DFT results

Crystal	Symmetry	Method	Bulk modulus [GPa]	measured
nickel scandium oxide NiSc2O4	P4122	r2SCAN+U	175	-
nickel gallium selenide NiGa2Se4	P-3m1	r2SCAN	28	-
CuMg8Ni15O24	Cm	r2SCAN+U	195	-
mercury tungsten sulfide HgW4S8	R-3m	r2SCAN	42	-
Cd2Sr2P2Se	R-3m	r2SCAN	54	-
Hf2Y2O7 pyrochlore	-	r2SCAN	182	-
Ni3Mn3As4O16	R32	r2SCAN+U	131	-
In3AgAs2Se2	P-4m2	r2SCAN+rVV10	56	-
Fe-Zr-Ga compound Fe2ZrGa	Fm-3m	r2SCAN	123	-
LuV31C31H	C2/m	r2SCAN	295	-
Ta-W-Al compound TaW2Al	P4/nmm	r2SCAN	215	-
Ta-W-Mo compound TaW2Mo	P1	r2SCAN	279	-
Zr	R-3m	r2SCAN	93	Zr (P63/mmc): bulk modulus 94.9 GPa (298 K)
Ca-Y-Al compound CaYAl	P63/mmc	r2SCAN	44	-
Zr4GaP2Te4	P2/m	r2SCAN	32	-
titanium tungsten carbide TiWC2	P63/mmc	r2SCAN	331	-